DFT results

Task: estimate the PBEsol, of the electrons alone, at long wavelengths result for Nb2O5 (niobium pentoxide) in #8.
Answer: n 2.251 and birefringence δ 0.143
Experimentally, Nb2O5 (B, C2/c) has a refractive index of 2.64 (at 632.8 nm).

Task: estimate the r2SCAN, of the electrons alone, at long wavelengths result for RbLiHfF6 in Pnma.
Answer: n 1.425 and birefringence δ 0.001

Task: estimate the HSE06, of the electrons alone, at long wavelengths result for Sc2S3 in C2/m.
Answer: n 2.534 and birefringence δ 0.093

Task: estimate the r2SCAN, of the electrons alone, at long wavelengths result for AlTiTaO6 in #149.
Answer: n 2.346 and birefringence δ 0.055

Task: estimate the r2SCAN, of the electrons alone result for Na2PdS2 in #36.
Answer: n 2.466 and birefringence δ 0.910

Task: estimate the r2SCAN, of the electrons alone, at long wavelengths result for CaZrN2 in #141.
Answer: n 3.122 and birefringence δ 0.352

Q: What does r2SCAN, of the electrons alone, at long wavelengths give for CsGaO2 in #65?
A: The n is 1.682 and the birefringence δ is 0.037.

Q: What does r2SCAN, of the electrons alone, at long wavelengths give for elpasolite Cs2KInF6 in Fm-3m?
A: The n is 1.479 and the birefringence δ is 0.000.

Task: estimate the r2SCAN, of the electrons alone, at long wavelengths result for Tl2AgCuS2 in #11.
Answer: n 3.288 and birefringence δ 0.499

Q: What does r2SCAN, of the electrons alone, at long wavelengths give for Na5Si(PO4)3 in #155?
A: The n is 1.561 and the birefringence δ is 0.006.

Task: estimate the r2SCAN, of the electrons alone, at long wavelengths result for Na5Co2Al3O10 in #12.
Answer: n 1.912 and birefringence δ 0.335

Task: estimate the r2SCAN, of the electrons alone, at long wavelengths result for LiYRuH6 in #216.
Answer: n 2.261 and birefringence δ 0.000

Task: estimate the r2SCAN, of the electrons alone, at long wavelengths result for La3CuSnS7 in P63.
Answer: n 2.606 and birefringence δ 0.052

Task: estimate the r2SCAN, of the electrons alone, at long wavelengths result for Cs3GaWO6 in #36.
Answer: n 1.678 and birefringence δ 0.029

Task: estimate the r2SCAN, of the electrons alone, at long wavelengths result for NaAgBr2 in Pmmn.
Answer: n 1.783 and birefringence δ 0.118

Q: What does r2SCAN, of the electrons alone, at long wavelengths give for Nd2MgTi4O12 in #6?
A: The n is 2.274 and the birefringence δ is 0.117.